Simulation summary

With transition-state theory on r2SCAN+rVV10, we obtain for the reaction PH3(g) + H* → PH2* + H2(g) (exchange with a surface group; the two bonds swap partners) at a surface Si atom at a step's edge on H-terminated Si(001)-(2×1) stepped surface whose SB step edges are not rebonded (4.73 nm² surface cell) (remark: not checked against measurements) a log10 of the rate of crossing the barrier in s⁻¹ (from the gas at 1 Torr, per free site, 400 °C) of -12.4, a log10 of the rate of crossing the barrier in s⁻¹ (from the gas at 1 Torr, per free site, 600 °C) of -8.9, a log10 of the rate of crossing the barrier in s⁻¹ (from the gas at 1 Torr, per free site, 800 °C) of -6.7, a log10 of the rate of crossing the barrier in s⁻¹ (from the gas at 1 Torr, per free site, 1000 °C) of -5.1 and a log10 of the rate constant of crossing the barrier in s⁻¹ (from the adsorbed state, 400 °C) of -4.9.